Task: estimate the G0W0@r2SCAN (with r2SCAN's spin-orbit coupling added) result for NaGeTaO₅ (C2/c).
Answer: calculated G0W0+SOC direct band gap 5.91 eV and calculated energy difference between the lowest direct and fundamental quasiparticle gaps (G₀W₀ including spin–orbit coupling) 0.03 eV

Q: What does G0W0@r2SCAN (with r2SCAN's spin-orbit coupling added) give for Ag₂VO₂(AsO₄) (P1̄)?
A: The calculated G0W0+SOC direct band gap is 3.19 eV and the calculated energy difference between the lowest direct and fundamental quasiparticle gaps (G₀W₀ including spin–orbit coupling) is 0.04 eV.

Q: What does G0W0@r2SCAN (with r2SCAN's spin-orbit coupling added) give for Ga₃BO₆ (Pnma)?
A: The calculated G0W0+SOC direct band gap is 5.85 eV and the calculated energy difference between the lowest direct and fundamental quasiparticle gaps (G₀W₀ including spin–orbit coupling) is 0.10 eV.

Task: estimate the G0W0@r2SCAN (with r2SCAN's spin-orbit coupling added) result for KLiNb₂O₆ (R3).
Answer: calculated G0W0+SOC direct band gap 4.60 eV and calculated energy difference between the lowest direct and fundamental quasiparticle gaps (G₀W₀ including spin–orbit coupling) 0.03 eV

Task: estimate the G0W0@r2SCAN (with r2SCAN's spin-orbit coupling added) result for ordered TlI₁.₅Br₀.₅ (P4/nmm).
Answer: calculated G0W0+SOC direct band gap 2.45 eV and calculated energy difference between the lowest direct and fundamental quasiparticle gaps (G₀W₀ including spin–orbit coupling) 0.00 eV

Q: What does G0W0@r2SCAN (without spin-orbit coupling, for such light atoms) give for K₂LiAlH₆ (Fm3̄m)?
A: The calculated G0W0+SOC direct band gap is 5.67 eV and the calculated energy difference between the lowest direct and fundamental quasiparticle gaps (G₀W₀ including spin–orbit coupling) is 0.51 eV.

Q: What does G0W0@r2SCAN (with r2SCAN's spin-orbit coupling added) give for cadmoindite (CdIn₂S₄)?
A: The calculated G0W0+SOC direct band gap is 2.54 eV and the calculated energy difference between the lowest direct and fundamental quasiparticle gaps (G₀W₀ including spin–orbit coupling) is 0.13 eV.

Task: estimate the G0W0@r2SCAN (with r2SCAN's spin-orbit coupling added) result for Cs₃CdCl₅ (I4/mcm).
Answer: calculated G0W0+SOC direct band gap 6.67 eV and calculated energy difference between the lowest direct and fundamental quasiparticle gaps (G₀W₀ including spin–orbit coupling) 0.00 eV

Q: What does G0W0@r2SCAN (with r2SCAN's spin-orbit coupling added) give for Zn(NH₃)CN₂ (Fdd2)?
A: The calculated G0W0+SOC direct band gap is 5.70 eV and the calculated energy difference between the lowest direct and fundamental quasiparticle gaps (G₀W₀ including spin–orbit coupling) is 0.00 eV.

Task: estimate the G0W0@r2SCAN (with r2SCAN's spin-orbit coupling added) result for Bi₄Ti₃O₁₂ (Cc).
Answer: calculated G0W0+SOC direct band gap 3.78 eV and calculated energy difference between the lowest direct and fundamental quasiparticle gaps (G₀W₀ including spin–orbit coupling) 0.09 eV

Task: estimate the G0W0@r2SCAN (with r2SCAN's spin-orbit coupling added) result for gamma-CsSnBr₃.
Answer: calculated G0W0+SOC direct band gap 1.54 eV and calculated energy difference between the lowest direct and fundamental quasiparticle gaps (G₀W₀ including spin–orbit coupling) 0.00 eV

Task: estimate the G0W0@r2SCAN (with r2SCAN's spin-orbit coupling added) result for ZnBe₂I₄Br₂ (P4̄n2).
Answer: calculated G0W0+SOC direct band gap 5.22 eV and calculated energy difference between the lowest direct and fundamental quasiparticle gaps (G₀W₀ including spin–orbit coupling) 0.00 eV

Q: What does G0W0@r2SCAN (with r2SCAN's spin-orbit coupling added) give for Ca₂RhH₅ (I4mm)?
A: The calculated G0W0+SOC direct band gap is 1.61 eV and the calculated energy difference between the lowest direct and fundamental quasiparticle gaps (G₀W₀ including spin–orbit coupling) is 0.00 eV.

Task: estimate the G0W0@r2SCAN (with r2SCAN's spin-orbit coupling added) result for K5BiWO4 (R-3m).
Answer: calculated G0W0+SOC direct band gap 1.42 eV and calculated energy difference between the lowest direct and fundamental quasiparticle gaps (G₀W₀ including spin–orbit coupling) 0.00 eV

Q: What does G0W0@r2SCAN (with r2SCAN's spin-orbit coupling added) give for Zn2SeCl2 (I-4m2)?
A: The calculated G0W0+SOC direct band gap is 4.30 eV and the calculated energy difference between the lowest direct and fundamental quasiparticle gaps (G₀W₀ including spin–orbit coupling) is 0.00 eV.

Q: What does G0W0@r2SCAN (with r2SCAN's spin-orbit coupling added) give for NaCaSbF₆ (P3)?
A: The calculated G0W0+SOC direct band gap is 8.04 eV and the calculated energy difference between the lowest direct and fundamental quasiparticle gaps (G₀W₀ including spin–orbit coupling) is 0.44 eV.

Q: What does G0W0@r2SCAN (with r2SCAN's spin-orbit coupling added) give for PbF₄ (I4/mmm)?
A: The calculated G0W0+SOC direct band gap is 5.44 eV and the calculated energy difference between the lowest direct and fundamental quasiparticle gaps (G₀W₀ including spin–orbit coupling) is 0.42 eV.

Q: What does G0W0@r2SCAN (with r2SCAN's spin-orbit coupling added) give for Si6IBr2 (C2/m)?
A: The calculated G0W0+SOC direct band gap is 2.39 eV and the calculated energy difference between the lowest direct and fundamental quasiparticle gaps (G₀W₀ including spin–orbit coupling) is 0.51 eV.

Task: estimate the G0W0@r2SCAN (with r2SCAN's spin-orbit coupling added) result for Li₂AgBiSe₃ (Cc).
Answer: calculated G0W0+SOC direct band gap 2.51 eV and calculated energy difference between the lowest direct and fundamental quasiparticle gaps (G₀W₀ including spin–orbit coupling) 0.28 eV

Q: What does G0W0@r2SCAN (with r2SCAN's spin-orbit coupling added) give for KBa₂In₃Br₈ (P1)?
A: The calculated G0W0+SOC direct band gap is 4.71 eV and the calculated energy difference between the lowest direct and fundamental quasiparticle gaps (G₀W₀ including spin–orbit coupling) is 0.13 eV.

Q: What does G0W0@r2SCAN (with r2SCAN's spin-orbit coupling added) give for molybdomenite (PbSeO₃)?
A: The calculated G0W0+SOC direct band gap is 4.39 eV and the calculated energy difference between the lowest direct and fundamental quasiparticle gaps (G₀W₀ including spin–orbit coupling) is 0.00 eV.

Task: estimate the G0W0@r2SCAN (with r2SCAN's spin-orbit coupling added) result for Na₃LuSb₂F₁₂ (P3).
Answer: calculated G0W0+SOC direct band gap 7.72 eV and calculated energy difference between the lowest direct and fundamental quasiparticle gaps (G₀W₀ including spin–orbit coupling) 0.16 eV

Task: estimate the G0W0@r2SCAN (without spin-orbit coupling, for such light atoms) result for Li₃PH(BH₄) (Cm).
Answer: calculated G0W0+SOC direct band gap 4.88 eV and calculated energy difference between the lowest direct and fundamental quasiparticle gaps (G₀W₀ including spin–orbit coupling) 0.92 eV

Task: estimate the G0W0@r2SCAN (with r2SCAN's spin-orbit coupling added) result for BiAuO₂ (Cmcm).
Answer: calculated G0W0+SOC direct band gap 1.70 eV and calculated energy difference between the lowest direct and fundamental quasiparticle gaps (G₀W₀ including spin–orbit coupling) 0.72 eV

Task: estimate the G0W0@r2SCAN (with r2SCAN's spin-orbit coupling added) result for chalcopyrite MgSnP₂.
Answer: calculated G0W0+SOC direct band gap 2.29 eV and calculated energy difference between the lowest direct and fundamental quasiparticle gaps (G₀W₀ including spin–orbit coupling) 0.00 eV

Q: What does G0W0@r2SCAN (with r2SCAN's spin-orbit coupling added) give for Mg(IO₃)₂ (P2₁)?
A: The calculated G0W0+SOC direct band gap is 6.04 eV and the calculated energy difference between the lowest direct and fundamental quasiparticle gaps (G₀W₀ including spin–orbit coupling) is 0.08 eV.

Q: What does G0W0@r2SCAN (with r2SCAN's spin-orbit coupling added) give for Cs2S2 (Immm)?
A: The calculated G0W0+SOC direct band gap is 4.13 eV and the calculated energy difference between the lowest direct and fundamental quasiparticle gaps (G₀W₀ including spin–orbit coupling) is 0.20 eV.

Q: What does G0W0@r2SCAN (with r2SCAN's spin-orbit coupling added) give for HfGeTe₄ (Cmc2₁)?
A: The calculated G0W0+SOC direct band gap is 0.82 eV and the calculated energy difference between the lowest direct and fundamental quasiparticle gaps (G₀W₀ including spin–orbit coupling) is 0.08 eV.

Q: What does G0W0@r2SCAN (with r2SCAN's spin-orbit coupling added) give for TlAuO2 (Cmcm)?
A: The calculated G0W0+SOC direct band gap is 2.56 eV and the calculated energy difference between the lowest direct and fundamental quasiparticle gaps (G₀W₀ including spin–orbit coupling) is 0.30 eV.

Task: estimate the G0W0@r2SCAN (with r2SCAN's spin-orbit coupling added) result for KCdBS₃ (P1).
Answer: calculated G0W0+SOC direct band gap 3.93 eV and calculated energy difference between the lowest direct and fundamental quasiparticle gaps (G₀W₀ including spin–orbit coupling) 0.13 eV

Task: estimate the G0W0@r2SCAN (with r2SCAN's spin-orbit coupling added) result for LiCdBS₃ (P3₁).
Answer: calculated G0W0+SOC direct band gap 4.62 eV and calculated energy difference between the lowest direct and fundamental quasiparticle gaps (G₀W₀ including spin–orbit coupling) 0.16 eV

Q: What does G0W0@r2SCAN (with r2SCAN's spin-orbit coupling added) give for MgIn₂SnP₄ (I4̄)?
A: The calculated G0W0+SOC direct band gap is 1.70 eV and the calculated energy difference between the lowest direct and fundamental quasiparticle gaps (G₀W₀ including spin–orbit coupling) is 0.00 eV.